Calculated properties

Zn3SeTe2 in P3m1, No. 156 | DFT-PBEsol (remark: without LO-TO splitting) | top optical phonon: 217 cm-1
Hf3C2N in Immm, No. 71 | DFT-PBEsol | density of states within about 0.2 eV of the Fermi level: 0.177 states/eV per atom
Li2GeO3 in Cmc21 | optB86b-vdW (remark: doubtful: it includes the strain energy of another functional's geometry) | energy of formation: -2.09 eV/atom
HfSnGe2O8 in I-4, No. 82, Sb atom occupying a Ge lattice site (SbGe) (site 1 of 2), 1 in every 8 substituted | DFT-PBE (remark: doubtful) | substitution energy: 2.07 eV
Al5P2As3 in Imm2, No. 44 | PBE+D4 | hole mass (harmonic mean over directions): 0.288 m_e
TiNb2Al9 in C2/m, (100) surface, 20.4 Å film | DFT (LDA) | surface energy: 1.92 J/m2
W4S7Te in P3m1, No. 156 | PBE+D3(BJ) | lattice constant a: 3.193 Å | lattice constant c: 24.66 Å
In2Ga2AlAs5 in Cm, No. 8 | MACE-MPA-0 (machine-learned potential) | energy of formation: -0.32 eV/atom
zinc gallium sulfide, (101) surface slab, thickness ≈ 9 Å, indices referred to the ordered cell, Te substituted for the outermost S | DFT-PBEsol | ionization energy: 5.44 eV
MnZnTe2 in P-4m2, No. 115, neutral Mn-on-Zn antisite defect (MnZn), simulation box of 32 atoms | DFT-PBE | net spin moment of the cell: 5 μB | largest spin moment on one atom: 4.687 μB
Ba2SnNbO6 in P4/mmm, No. 123 | DFT-PBE | volume: 14.9 Å³/atom
Y3ScB8 in P6/mmm, No. 191 | DFT-PBEsol | density of states within about 0.4 eV of the Fermi level: 0.338 states/eV per atom | energy of mixing from ScB2 and YB2 in the P6/mmm structure: 20.58 meV/atom
MgCdZn4O6 in P3m1, Mn substituting for Zn (site 2 of 4), 25% Mn | PBE0 | net spin moment of the cell: 5 μB | largest spin moment on one atom: 4.521 μB
manganese(II) selenide(10-10) slab in P63/mmc, No. 194, 13.1 Å thick | DFT-PBE (remark: not the ground state; doubtful: it includes the strain energy of another functional's geometry) | surface energy: 0.40 J/m2
PtAuSn8 in C222 | DFT-PBE (remark: doubtful: it includes the strain energy of another functional's geometry) | energy of formation: -0.15 eV/atom
HfZrN in Pmn21, No. 31 | DFT-r2SCAN | density of states within about 0.2 eV of the Fermi level: 0.400 states/eV per atom